Computed values

| formula | symmetry | system | theory | remark | result |
|---|---|---|---|---|---|
| LiSCN | Cmcm | - | r2SCAN+rVV10 | - | static dielectric constant 6 |
| BiAlO₃ | P4mm | - | hybrid DFT (HSE06) | - | calculated least direct gap 3.54 eV |
| SnC2O4 | C2/c | - | an independent-particle absorption spectrum (r2SCAN+rVV10, shifted to HSE06's gap) | - | birefringence at 589 nm 0.146; refractive index at 589 nm 1.90; calculated height of the onset of absorption above the band gap 0.02 eV |
| MoI₂F₆ | Fmmm | - | DFT (r2SCAN) | - | width of the clear window above the lowest plasmon 2.07 eV; width of the hyperbolic range of photon energy 1.97 eV; chroma C* 12; lightness L* 64; redness a* -4; yellowness b* 11 |
| Sr₂Ta₂O₇ | Cmc2₁ | - | r2SCAN, of the electrons alone, at long wavelengths | - | refractive index 2.030; birefringence 0.082 |
| Y2PI2 | R-3m | - | r2SCAN+rVV10 | - | formation energy -1.8 eV/atom |
| Na5LiBi2 | R-3m | - | hybrid DFT (HSE06) | - | calculated least direct gap 0.28 eV |
| TaPt₃ | Pmma | - | DFT (r2SCAN) | - | spin polarisation of the current, negative for the minority spin 0.0 %; lowest plasma frequency of any direction 2.67 eV; highest plasma frequency of any direction 3.29 eV; resistivity times mean free path 22.7 10⁻¹⁶ Ω m²; resistivity times mean free path, along the best axis 17.4 10⁻¹⁶ Ω m²; resistivity times mean free path, along the worst axis 29.1 10⁻¹⁶ Ω m² |
| CaSc3O4 | Pm-3m | - | DFT (r2SCAN) | - | net magnetic moment 0.0 μB/atom |
| MgPd₂Sn | Fm3̄m | wavelength: 633, thickness: 10 | DFT-PBEsol | - | redness a* 32; yellowness b* -18; chroma C* 37; share of sunlight that a flat surface absorbs 32 %; transmittance of daylight through a film 10 nm thick 67 %; width of the hyperbolic range of photon energy 0.00 eV |
| RbAu₅P₂ | R3m | - | DFT (r2SCAN) | - | density 8.06 g/cm³; energy above competing phases 189 meV/atom; cohesive energy 3.17 eV/atom; states at Fermi level 0.08 per eV per atom |
| Zn₃SeS₂ | Pmn2₁ | - | DFT (r2SCAN) | - | mean electron effective mass 0.18 m_e |
| NaBa₂H₂I₃ | I4/mmm | - | hybrid DFT (HSE06) | - | calculated band gap 3.8 eV |
| NaTaN₂ | R3̄m | - | r2SCAN+rVV10 with independent particles and HSE06's gap | - | electronic permittivity by independent particles 7.39; spread of the onset of absorption between polarisations 0.27 eV; limiting solar efficiency of a film 500 nm thick 3.9 %; absorption coefficient at 589 nm 0.00 per μm |
| MgRh4Al3 | P4/mmm | - | DFT-PBEsol | - | bulk modulus 183 GPa |
| LaAuAl₄Si₂ | R3̄m | - | DFT (r2SCAN) | - | net magnetic moment 0.0 μB/atom |
| LiCa₄B₃N₆ | Im3̄m | - | DFT (r2SCAN) | without LO-TO splitting | highest zone-center phonon frequency 1762 cm-1 |
| ZnBeSi2O6 | R-3 | - | r2SCAN+rVV10 | - | density 3.00 g/cm³; energy above competing phases 78 meV/atom; cohesive energy 5.94 eV/atom |
| RaCdBiP | P4/nmm | - | r2SCAN+rVV10 | - | share of sunlight that a flat surface absorbs 53 %; plasmonic quality −ε1/ε2 at 633 nm 0.00; reflectance at 633 nm 29 % |
| InTiTaO₆ | Pc | temperature: 300, bands: hse06, carriers: holes, doping: 19 | perturbation theory (r2SCAN) | - | electronic permittivity, as AMSET was given it 5.1 |
| PtZn₃P₂ | P4̄m2 | - | DFT (r2SCAN) | - | density 7.87 g/cm³; cohesive energy 2.93 eV/atom; states at Fermi level 0.105 per eV per atom |
| PtGaAl | F4̄3m | wavelength: 800, thickness: 10 | PBE, from the optical spectrum | - | plasma energy of the free electrons 8.00 eV |
| ThCu₂Si₂ | I4/mmm | - | DFT-PBEsol | - | calculated band gap 0.0 eV |
| fergusonite NdNbO₄ | - | - | DFT (r2SCAN) | - | density 6.22 g/cm³; energy above competing phases -95 meV/atom |